Calculated properties

At the HISS level, AlPtRuTi [I-4m2, #119] shows a computed band gap of 0.00 eV. When unstrained PbTiO3 (P4mm) is measured, the thermal conductivity is 2 W/(m K) (single crystal). According to PBEsol, tetragonal PTO ((100) biaxial strain, ε = +2%) has a lowest optical phonon frequency at Γ (imaginary shown as negative) of 92.43 cm⁻¹, a direction-averaged lattice contribution to the thermal conductivity at 300 K of 4.379 W/(m·K), a 300 K lattice thermal conductivity (LTC) transverse to the c axis of 5.130 W/(m·K), a c-axis component of the lattice thermal conductivity tensor at 300 K of 2.877 W/(m·K) and an orientation-averaged phonon thermal conductivity at 300 K for isotopically pure material of 4.388 W/(m·K). At the r²SCAN level, KTlCu2Br2Cl2 [C2] shows a directionally averaged hole effective mass (harmonic mean) of 1.908 m₀, a highest zone-center phonon frequency of the computed cell of 378.2 cm⁻¹ and an E<sub>mix</sub> (ref. KTlCu<sub>2</sub>Cl<sub>4</sub> and KTlCu<sub>2</sub>Br<sub>4</sub>, both I222) of 4.230 meV/atom. According to r²SCAN, NaY2AgSe4 [P2/m] (at 1 GPa) (remark: without LO-TO splitting) has a highest-frequency Γ mode without LO–TO splitting of 222 cm⁻¹.